First-principles data

HSE06 predicts that MgMnP [Pnma, No. 62] has a calculated E_g of 0.00 eV.
r²SCAN+rVV10 gives Pt(NH3)2Cl2 [P-1, No. 2] an electron DOS effective mass of 2.5 m_e, an effective density of states in the conduction band at 300 K of 9.7e+19 cm⁻³, an energy difference between the first and second conduction bands of 0.14 eV, an effective mass (holes) of 0.92 m_e, a density of states effective mass of holes of 6.9 m_e and a VB effective density of states at 300 K of 4.5e+20 cm⁻³.
r2SCAN gives Zr3Pd4P4 [Immm, No. 71] a plasma energy of 2.37 eV, a Fermi velocity v_F (rms) of 3.58 ×10⁵ m/s, a bulk resistivity × electron mean free path of 35.3 ×10⁻¹⁶ Ω m², a smallest principal plasma frequency of 2.19 eV, a ħω_p (max) of 2.57 eV and a resistivity scaling figure of merit ρλ for the best axis of 30.5 ×10⁻¹⁶ Ω m².
r2SCAN gives CaTiSiO5 [C2/c] an electron effective mass in a direction tilted 4 degrees from the c axis of 0.77 m_e, a conduction-band effective mass 4° off the bc-plane normal of 8.1 m_e and a m_e*[010] of 8.6 m_e.
r2SCAN predicts that Dy6Mn23 [Fm-3m, No. 225] has an elastic shear modulus of 60.0 GPa, an elastic modulus (E) of 139 GPa, a Poisson's ratio σ of 0.16, a ρ of 7.23 g/cm3, a bulk modulus of 68.4 GPa and an A_U of 0.01.
r²SCAN+rVV10 gives RbLaGeSe4 [P21, No. 4] a m_e*[010] of 0.43 m_e, an electron effective mass in a direction tilted 6 degrees from the a axis of 1.3 m_e and a conduction-band effective mass at 6° from the normal to the (001) plane of 4.2 m_e.
r2SCAN predicts that CaYNi2As2 [P-3m1] has a real part ε_1 of the complex permittivity for 633 nm light of 2.6 and an optical dielectric constant (imaginary part, 633 nm) of 9.2.
r²SCAN+rVV10 predicts that BaAuSb2 [Cmcm, No. 63] has a Ba 5p electron count per atom (filled states) of 6.0, a band center ε_5p − E_F of occupied Ba states of -14.02 eV, an Au 5d electron count per atom (filled states) of 9.7, a band center ε_5d − E_F of occupied Au states of -5.10 eV, a Sb 5s electron count per atom (filled states) of 1.8 and a band center ε_5s − E_F of occupied Sb states of -9.40 eV.
r2SCAN predicts that CaZr2Rh3 [P4/mmm] has an elastic tensor component C11 of 187 GPa, an elastic tensor component C12 of 94.9 GPa, an elastic tensor component C13 of 76.7 GPa, an elastic tensor component C33 of 162 GPa, an elastic tensor component C44 of 37.3 GPa and an elastic tensor component C66 of 46.7 GPa.
r2SCAN gives Ta5Ru6Ga [Immm, No. 71] a ΔE_f of -0.43 eV atom⁻¹.
r²SCAN+U gives RbTl2MoF6 [P21/c, No. 14] a volume per atom of 19.6 Å3/atom.
r2SCAN gives Ca3ScAl8 [R3m, No. 160] a DOS at E_F of 0.43 per eV per atom.
r²SCAN+U predicts that KLiVF6 [C2] has a calculated minimum direct band gap of 1.49 eV.
r2SCAN gives MgTi2CoIr2Al2 [P-4m2, No. 115] a resistivity–mean free path product along the worst axis of 30.5 ×10⁻¹⁶ Ω m².
r2SCAN predicts that TbCoH6 [R-3m, No. 166] has a nearest-neighbour bond length d(Co–H) of 1.50 angstrom and a nearest-neighbour bond length d(Tb–H) of 2.38 angstrom.
r²SCAN+rVV10 predicts that C17H18N2O3 [P-1, No. 2] has a convex hull distance ΔE_hull of 229 meV atom⁻¹, an atomization energy per atom of 4.92 eV atom⁻¹ and a ρ of 1.42 g/cm3.
r2SCAN predicts that ScHf5 [Cm] has a DOS at E_F of 0.64 per eV per atom.
r²SCAN+rVV10 predicts that Rb3HBrCl [P21/m] has a m_e*[010] of 0.56 m_e, an electron m* at 5° relative to [10−1] of 1.2 m_e and a conduction-band effective mass 25° off the bc-plane normal of 2.1 m_e.
r2SCAN gives Au3InGa2 [P21/m, No. 11] a ⟨q_Bader⟩(Au) of -0.67 e, a ⟨q_Bader⟩(In) of 0.77 e and a ⟨q_Bader⟩(Ga) of 0.62 e.
HSE06 predicts that CaCe3V4O16 [P-4m2, No. 115] has a calculated spin-resolved band gap (one channel) of 4.33 eV.
r2SCAN predicts that ordered Hf0.5Ti0.5Ni [R-3m, No. 166] has a plasma energy of 2.83 eV, a Fermi velocity v_F (rms) of 3.10 ×10⁵ m/s, a bulk resistivity × electron mean free path of 20.2 ×10⁻¹⁶ Ω m², a smallest principal plasma frequency of 2.56 eV, a ħω_p (max) of 2.95 eV and a resistivity scaling figure of merit ρλ for the best axis of 18.9 ×10⁻¹⁶ Ω m².
r2SCAN gives CoNi2 [Pnma, No. 62] a nearest-neighbour spacing d(Co–Co) of 2.39 angstrom, a nearest-neighbour bond length d(Co–Ni) of 2.44 angstrom and a nearest-neighbour spacing d(Ni–Ni) of 2.44 angstrom.
r²SCAN shifted to the HSE06 gap gives perovskite CsCaH3 [Pm-3m] a long-wavelength limit of the optical refractive index n_∞ of 1.75, an ε_inf of 3.08, a real part of the complex refractive index at 589 nm of 1.80, an Abbe coefficient of 23, a lowest photon energy with direct absorption coefficient α_dir ≥ 1 μm⁻¹ of 4.31 eV and a calculated optical absorption onset relative to E_g of 0.00 eV.
r2SCAN predicts that BiCoS2 [R-3m, No. 166] has an average Bader volume per Bi atom of 29.3 Å³, an average Bader volume per Co atom of 9.2 Å³ and an average Bader volume per S atom of 20.4 Å³.